Calculated properties

* β-ZrF₄ (100) facet, ligand transfer F* + HCl → Cl* + HF, which hands Cl to a top Zr atom (originally bonded to 6 F), cell area 1.54 nm²: RPBE//r2SCAN+rVV10 (remark: not checked against measurements) adsorption energy of the unreacted molecule (negative = exothermic) 0.20 eV, net reaction energy including product desorption, relative to the separated reactants 0.39 eV, reaction energy to the adsorbed products, referenced to the separated reactants, excluding desorption 0.45 eV, energy of the desorbed gaseous product relative to its adsorbed state -0.06 eV